Simulation summary

La4O4Se3 (Amm2), (101) surface by r2SCAN → E_surf 0.67 J m-2
(230) Be2GeSiN4 surface (Pc) by r2SCAN+rVV10 (remark: may be polar) → E_surf 2.68 J m-2